Simulation summary

PBE force theorem, mean field run on HfMnIr2 (space group Fm-3m), transition: Curie finished: Curie point from molecular-field theory with force-theorem exchange constants = 267 K
PBE force theorem, mean field run on Co3CuNiPt (space group C2), transition: Curie finished: Curie point from molecular-field theory with force-theorem exchange constants = 1238 K
PBE force theorem, mean field run on Co3FeMn (space group R3m), transition: Curie finished: Curie point from molecular-field theory with force-theorem exchange constants = 1828 K
PBE force theorem, mean field run on Co17Lu2 (space group R-3m), transition: Curie finished: Curie point from molecular-field theory with force-theorem exchange constants = 1517 K
PBE force theorem, mean field run on Cr5O8 (space group C2/m), transition: Curie finished: Curie point from molecular-field theory with force-theorem exchange constants = 623 K
PBE force theorem, mean field run on B2FeO6V (space group R-3), transition: Curie finished: Curie point from molecular-field theory with force-theorem exchange constants = 417 K
LDA force theorem, mean field run on Co (space group P6_3/mmc), transition: Curie finished: Curie point from molecular-field theory with force-theorem exchange constants = 1420 K
PBE force theorem, mean field run on HMn2Ni6 (space group Fm-3m), transition: Curie finished: Curie point from molecular-field theory with force-theorem exchange constants = 1073 K
PBE force theorem, mean field run on Co7Ir (space group Fm-3m), transition: Curie finished: Curie point from molecular-field theory with force-theorem exchange constants = 1386 K
PBE force theorem, mean field run on L21 Co2MnSi, transition: Curie finished: Curie point from molecular-field theory with force-theorem exchange constants = 1305 K
PBE force theorem, mean field run on CuF6Fe (space group P2_1/c), transition: Curie finished: Curie point from molecular-field theory with force-theorem exchange constants = 905 K
PBE force theorem, mean field run on orthorhombic MnCoSi (space group Pnma), transition: Curie finished: Curie point from molecular-field theory with force-theorem exchange constants = 757 K
PBE force theorem, mean field run on full-Heusler Co2SiTi, transition: Curie finished: Curie point from molecular-field theory with force-theorem exchange constants = 571 K
PBE force theorem, mean field run on AgF6Rh (space group P-1), transition: Curie finished: Curie point from molecular-field theory with force-theorem exchange constants = 118 K
PBE force theorem, mean field run on Fe2NaO6Sr (space group Fm-3m), transition: Curie finished: Curie point from molecular-field theory with force-theorem exchange constants = 508 K
LDA force theorem, mean field run on CsCoFeO4 (space group P63), transition: Curie finished: Curie point from molecular-field theory with force-theorem exchange constants = 2579 K